Calculated properties

1. C10H12AgF3N2O2 in P-1: r²SCAN+rVV10 hole DOS mass mdh 5.3 mₑ, effective density of states in the valence band at room temperature 3.1e+20 cm⁻³, energy offset between the first and second valence bands 0.22 eV